Calculated properties

## thallium oxyfluoride [#166]
r2SCAN results
ΔEf: -1.3 eV per atom

## magnesium phosphide [#224]
r2SCANh results
theoretical band gap Eg: 1.9 eV
measured: Mg3P2 (Ia-3): band gap = 1.6 eV (approximate value)

## zirconium titanate [#30]
r2SCAN results
magnetic moment: 0.0 μB per atom

## AlEu2F7 [#14]
PBE results
average volume per atom: 16 Å³ per atom

## BiSb2Se2 [C2/m]
r2SCAN+D4 results
calculated density: 6.83 g/cm³
decomposition energy ΔEd (compound minus competing phases): 18 meV/atom

## RhFe3 [#225]
PBE results
average volume per atom: 13 Å³ per atom

## Ag2TeS3 [#185]
r2SCAN+rVV10 results
ΔEf: 0.0 eV per atom

## Cs2LiAgCl4 [I-42d]
HSE06 results
theoretical band gap Eg: 5.0 eV

## HfPt2O6 [#162]
HSE06 results
theoretical minimum vertical gap between the valence and conduction bands: 3.43 eV

## WTa3HoC5 [#186]
PBE results
B0: 282 GPa

## SnLi7 [#166]
PBE results
ΔEf: -0.2 eV per atom

## barium manganate(V) [#166]
PBE results
maximum atomic magnetic moment μ_max: 1.35 μB
magnetisation μ0M: 0.00 T
ferromagnetic stabilization energy relative to the lowest competing magnetic order: -6 meV per magnetic atom

## Ba2CrO5C [#26]
r2SCAN+U+rVV10 results
calculated density: 5.38 g/cm³
decomposition energy ΔEd (compound minus competing phases): 68 meV/atom

## RuTa2 [#139]
r2SCAN results
maximum atomic magnetic moment μ_max: 0.23 μB
magnetisation μ0M: 0.05 T
absolute DOS spin polarization at EF: 42 %
ferromagnetic stabilization energy relative to the lowest competing magnetic order: 6 meV per magnetic atom

## Au2SrSi2 [#139]
r2SCAN results
magnetic moment: 0.0 μB per atom

## calcium diazenide [#139]
r2SCANh results
theoretical band gap Eg: 0.7 eV

## ZnAg2Se2 [#115]
r2SCAN+rVV10 results
shear modulus G: 18 GPa
Young's modulus of elasticity: 50 GPa

## TiFe2CoO6 [#146]
r2SCAN+U results
theoretical band gap Eg: 1.7 eV

## zinc telluride [#161]
PBE results
magnetic moment: 0.0 μB per atom

## TiTl2O3 [#62]
r2SCAN results
calculated density: 7.22 g/cm³
decomposition energy ΔEd (compound minus competing phases): -49 meV/atom
cohesive energy per atom: 4.97 eV per atom

## BaRbF3 [#148]
r2SCAN results
magnetic moment: 0.0 μB per atom

## NbCu2NaS4 [#40]
r2SCAN results
ΔEf: -0.9 eV per atom

## barium metaphosphate [#7], start: r²SCAN
GW (G0W0@r2SCAN) results
theoretical band gap Eg: 8.8 eV

## strontium metatantalate [#162]
HSE06 results
theoretical minimum vertical gap between the valence and conduction bands: 6.06 eV
measured: SrTa2O6 (orthorhombic, Pnma): band gap = 4.4 eV

## PtMgF6 [#148]
HSE06 results
theoretical minimum vertical gap between the valence and conduction bands: 4.71 eV
calculated density: 5.31 g/cm³
decomposition energy ΔEd (compound minus competing phases): -104 meV/atom

## Pd2GdLiS4 [#131]
r2SCAN results
calculated density: 5.51 g/cm³
decomposition energy ΔEd (compound minus competing phases): 55 meV/atom
cohesive energy per atom: 4.42 eV per atom

## barium selenite [#11]
r2SCAN results
calculated density: 5.02 g/cm³
decomposition energy ΔEd (compound minus competing phases): -140 meV/atom
cohesive energy per atom: 4.68 eV per atom

## MoP3S2 [#166]
r2SCAN+rVV10 results
B0: 42 GPa

## Zn11Cu6La2 [#166]
r2SCAN results
calculated density: 7.81 g/cm³
cohesive energy per atom: 2.72 eV per atom
density of states at the Fermi energy: 0.36 per eV per atom

## VCaSiO5 [#9]
r2SCAN+U results
magnetic moment: 0.0 μB per atom

## U2RbSe6 [#71]
r2SCAN results
theoretical band gap Eg: 0.0 eV

## NaZnN [P-6m2]
r2SCAN results
theoretical band gap Eg: 0.0 eV